When a neutral Ba interstitial in Ba2ScZrO6 (Fm-3m) (30-atom cell) is calculated with r²SCAN, the D(E) averaged from about 0.4 eV below to about 0.4 eV above EF is 0.576 states/eV per atom.